Simulation summary

r2SCAN on HSE06 geometries run on 4H-SiC [P63mc], Mg on Si's site next to P on C's site, 4H polytype, charge +2, spin 3/2, on the quasi-cubic site of C and the quasi-cubic site of Si, about C3v symmetry, nucleus: C with 4 Si at 1.93 to 1.97 Å and 1 Mg at 2.36 Å, 3.15 Å from the atom with the most spin finished: spin-up minus spin-down electron count in the atom's Voronoi cell = 0.061 electrons
PBEsol on rescaled r2SCAN geometries run on pentatitanium trisilicide [P6_3/mcm], bound H–vacancy pair, with the vacancy on the Si site,, H adjacent to 3 Ti (remark: not checked against measurements) finished: binding energy Eb between the vacancy and the H interstitial (zero-point vibrations omitted, positive if binding is favourable) = 0.34 eV, vacancy trap binding energy for the hydrogen interstitial (attraction positive, r2SCAN ZPVE included) = 0.28 eV
r2SCAN on HSE06 geometries run on zircon-type ZrSiO4, Y_{Zr}–P_{Si} pair, charge +1, spin 1/2, about Cs symmetry, nucleus: O with 1 Si at 1.63 Å and 2 Zr at 2.15 to 2.27 Å, 2.72 Å from the atom with the most spin, mean of 2 alike (remark: in a test radical the isotropic part was over 25% off the all-electron value) finished: isotropic hyperfine interaction with the oxygen-17 nucleus = -6.44 MHz, ¹⁷O dipolar hyperfine coupling T (A∥ = a_iso + 2T) = -8.35 MHz
r2SCAN+rVV10//rev-vdW-DF2 run on reaction Co(tmeda)Cl2* + O* → Co(CH3N(CH3)CH2CHN(CH3)CH3)Cl2* + OH* on Co(0001), tmeda: tetramethylethylenediamine (remark: the same calculation in rev-vdW-DF2 missed its lab check; a bond is so stretched that an adsorbate may be little more than its pieces; its magnetic state may differ from rev-vdW-DF2's; the barrier may be far too high, as the path may not begin at the reactant's lowest pose; further bonds break past the saddle) finished: barrier height from the separately adsorbed reactants = 2.85 eV
LAK on r2SCAN geometries run on InSb (F-43m) at a substitutional Cd doping level of 4.5×10²⁰ cm⁻³ (In-site dopant fraction x = 3.12%), ordered doping with neutral centers, lattice parameters constrained to undoped r2SCAN+rVV10 values, excluding spin-orbit coupling (remark: the same calculation in HSE06 missed its lab check) finished: blue shift of the absorption edge = 0.389 eV, optical (conductivity) effective mass of holes = 0.382 mₑ, unscreened Drude plasma energy = 1.28 eV
harmonic transition-state theory on rev-vdW-DF2 run on the reaction Ni(Me-amd)2* + H* → Ni(Me-amd)* + HMe-amd* on Ni(111), HMe-amd: N,N'-dimethylacetamidine, Me-amd: N,N'-dimethylacetamidinate (remark: this method missed its lab check on barriers; the saddle is only one stage's, and another may be higher; DFT didn't follow the whole path) finished: log10 k_fwd (s⁻¹ per site, unit coverages) at 200 °C = -0.5, log10 k_fwd (s⁻¹ per site, unit coverages) at 300 °C = 2.4, log10 k_fwd (s⁻¹ per site, unit coverages) at 400 °C = 4.4, log10 of the site-normalized backward rate constant in s⁻¹ at unit coverages, 300 °C = 6.6
rev-vdW-DF2 run on the reaction HfCp2* → Hf(Cp)* + (Cp)* on Si-terminated HfSi(210) (axes b < c < a) (remark: this method missed its lab check; DFT didn't follow the whole path) finished: barrier height from the adsorbed reactant to the transition state = 0.64 eV
HSE06 ΔSCF on r2SCAN+rVV10 geometries run on hydroxylated (-111) surface of monoclinic HfO2 with 2.3 terminal and 2.3 bridging OH groups per nm², surface O atom (bonded to Hf, and to Si of the adsorbate; accepting an H bond from O; level with the adsorbate-free surface's top heavy atom) beside the adsorbed product of the step O-Si(OEt)3* + H2O → O-Si(OH)(OEt)2* + EtOH (earlier: Si(OEt)4 binds at O-H and loses OEt as EtOH), at a coverage of 0.76/nm² (remark: its lab check passed, but had no case like this; the product may have lower forms) finished: BE(O 1s) relative to E_vac of the surface prior to adsorption (single-line experimental calibration) = 535.24 eV, O 1s binding energy shift relative to the substrate peak = 0.05 eV